DFT results

cubic MnFePd6 (space group Fm-3m), ε_biax = +1.5% in the (001) plane by DFT (PBE) (remark: doubtful) => spin polarisation of the electronic states near the Fermi level -26.92 %
Pb2FeNbO6 (space group P4/mmm), +1.2% biaxial strain in the (001) plane by DFT (PBE) (remark: not the ground state) => spin polarisation of the electronic states near the Fermi level -43.01 %, max. atomic spin moment ms 3.486 μ_B, ΔE vs. the undeformed cell 2.922 meV atom⁻¹, mean in-plane normal stress in the tension-positive convention 3.110 GPa [expt.: unstrained PbFe0.5Nb0.5O3 (alloy, rhombohedral perovskite, R3): ordered moment = 2.55 μB (polycrystal, for Fe, 4.2 K, neutron diffraction)]
orthorhombic HfTi2VO8 (space group Pmmm), under uniaxial strain of +1% in the [001] direction by DFT (PBE) => spin polarisation of the electronic states near the Fermi level 91.39 %, max. atomic spin moment ms 1.000 μ_B, ΔE vs. the undeformed cell 1.224 meV atom⁻¹, uniaxial normal stress (compression negative) 3.490 GPa
BaYCuCoO5 (space group P4mm), +3% uniaxial strain along [100], other dimensions held by DFT (PBE) (remark: doubtful) => spin polarisation of the electronic states near the Fermi level -48.11 %
cubic Mn6FePd (space group Pm-3) by DFT (PBEsol) (remark: not the ground state) => spin polarisation of the electronic states near the Fermi level 14.30 %, max. atomic spin moment ms 1.332 μ_B
tetragonal CuNdO2 (space group I41/amd) by DFT (PBE) => spin polarisation of the electronic states near the Fermi level 88.63 %, max. atomic spin moment ms 2.808 μ_B
hexagonal LiCo6Bi4 (space group P-6m2) by WC => spin polarisation of the electronic states near the Fermi level -34.83 %, max. atomic spin moment ms 1.155 μ_B
tetragonal SrCaCr2Bi4 (space group P4mm) by DFT (PBE) (remark: not the ground state) => spin polarisation of the electronic states near the Fermi level 56.66 %, max. atomic spin moment ms 3.426 μ_B
monoclinic EuYbMg4Bi4 (space group C2/m) by DFT (PBEsol) (remark: 4f moments left out) => spin polarisation of the electronic states near the Fermi level 90.15 %, max. atomic spin moment ms 6.632 μ_B
vanadium(IV) telluride (VTe2), sheet by DFT (PBEsol) => spin polarisation of the electronic states near the Fermi level -22.32 %
trigonal Cu2CdSnO4 (space group P-3m1), ε_biax = -0.75% in the (0001) plane by DFT-LDA => spin polarisation of the electronic states near the Fermi level -22.40 %, max. atomic spin moment ms 0.140 μ_B
hexagonal MgCu2TiO4 (space group P-6m2) by MS2 => spin polarisation of the electronic states near the Fermi level -51.16 %